DFT results

LiO4Cl (space group I-42m)
functional: PBEsol
energy of formation: -0.67 eV/atom
experiment: LiO4Cl (Pnma): formation enthalpy = -381 kJ/mol, or -0.6581 eV/atom (298.15 K)

CaLaIrNi (space group Amm2)
functional: LDA
energy of formation: -0.40 eV/atom

ordered K₀.₅Na₀.₅CsSe (space group P4mm)
functional: PBEsol
energy of formation: -0.88 eV/atom

Cd2Al2Se5 (space group P-3m1)
functional: r²SCAN
remark: doubtful: it includes the strain energy of another functional's geometry
energy of formation: -0.83 eV/atom

YCd₂BiO₆ (space group R3)
functional: SevenNet-0 (machine-learned potential)
energy of formation: -1.66 eV/atom

ordered WSi₀.₇₅Ge₀.₂₅ (space group C2/m)
functional: r²SCAN
energy of formation: 0.15 eV/atom

Pd₅CdAs (space group P4/mmm)
functional: MS-PBEl
energy of formation: -0.41 eV/atom

MgY2Au (space group P4/mmm)
functional: HSE06
energy of formation: -0.53 eV/atom

Co₅As (space group Cmmm)
functional: LDA
remark: doubtful: it includes the strain energy of another functional's geometry
energy of formation: -0.06 eV/atom

BaAuH₃ (space group R3m)
functional: SG4
energy of formation: -0.31 eV/atom

NaLiCdSiS₂Se₂ (space group P1)
functional: r²SCAN
energy of formation: -1.00 eV/atom

W₂SnS₃Se₃ (space group Cm)
functional: SCAN+rVV10
remark: doubtful: it includes the strain energy of another functional's geometry
energy of formation: -0.38 eV/atom